Calculated properties

| Compound | Symmetry | System | Theory | Result |
|---|---|---|---|---|
| Au3In3Sb | R-3 | Pb substituting for In, 1 in 12 | PBEsol | density of states within about 0.4 eV of the Fermi level 0.371 states/eV per atom |
| IrPd3As8 | R-3 | P substituting for As (next to 1 As and 3 Pd), 1 in 16 | r2SCAN | density of states within about 0.4 eV of the Fermi level 0.305 states/eV per atom |
| Cd₄S₄SeSn | R3m, No. 160 | neutral cadmium-on-sulfur antisite (site 1 of 4), periodic cell with 30 atoms | HSE06 | density of states within about 0.4 eV of the Fermi level 0.189 states/eV per atom |
| Hf3Ta2C5 | C2/m | - | HSE06 | density of states within about 0.4 eV of the Fermi level 0.215 states/eV per atom |
| L21 AlCu₂Ti | - | tungsten replacing copper, sublattice concentration 1/16 | r2SCAN | density of states within about 0.4 eV of the Fermi level 0.409 states/eV per atom |
| Al₆Ni₅Pt | Pmmm, No. 47 | neutral vacancy on the nickel sublattice (site 3 of 3), periodic cell with 24 atoms | r2SCAN | density of states within about 0.4 eV of the Fermi level 0.387 states/eV per atom |
| C₃N₄Ti₄V₃ | R3m, No. 160 | - | HSE06 | density of states within about 0.4 eV of the Fermi level 0.339 states/eV per atom |
| Cd₄Pt₂Sr | P4₂/mnm, No. 136 | nickel replacing platinum, sublattice concentration 1/8 | PBEsol | density of states within about 0.4 eV of the Fermi level 0.381 states/eV per atom |
| Al₈C₃N₄ | R3̄m, No. 166 | iron replacing aluminum (next to 1 C and 3 N), sublattice concentration 1/24 | r2SCAN | density of states within about 0.4 eV of the Fermi level 0.080 states/eV per atom; spin polarisation near the Fermi level 13.56 %; net spin moment of the cell 4.878 μB; largest spin moment on one atom 3.635 μB |
| Zr3GaN | Cmcm | O substituting for N, 1 in 6 | r2SCAN+D3(BJ) | density of states within about 0.4 eV of the Fermi level 0.534 states/eV per atom |
| pentaniobium trisilicide | Fmmm, No. 69 | chromium replacing niobium (4-fold site), sublattice concentration 1/20 | r2SCAN+rVV10 | density of states within about 0.4 eV of the Fermi level 0.385 states/eV per atom; spin polarisation near the Fermi level 8.95 %; net spin moment of the cell 1.857 μB; largest spin moment on one atom 2.333 μB |
| AlCTi₃ | Cmcm, No. 63 | silicon replacing carbon, sublattice concentration 1/6 | HSE06 | density of states within about 0.4 eV of the Fermi level 0.458 states/eV per atom |
| Sc2PSe | R-3m | - | r2SCAN | density of states within about 0.4 eV of the Fermi level 0.384 states/eV per atom |
| Ni₇PdPt₃ | P1, No. 1 | neutral nickel-on-platinum antisite (site 1 of 3), periodic cell with 33 atoms | PBEsol | density of states within about 0.4 eV of the Fermi level 1.481 states/eV per atom; spin polarisation near the Fermi level -54.82 %; net spin moment of the cell 18.72 μB; largest spin moment on one atom 0.759 μB |
| C₃Cr₂N₅Ti₆ | P1, No. 1 | - | r2SCAN | density of states within about 0.4 eV of the Fermi level 0.248 states/eV per atom; spin polarisation near the Fermi level -30.65 %; largest spin moment on one atom 2.225 μB |
| Ge₁₁Sc₂₀Ta | Amm2, No. 38 | - | mBEEF | density of states within about 0.4 eV of the Fermi level 0.656 states/eV per atom |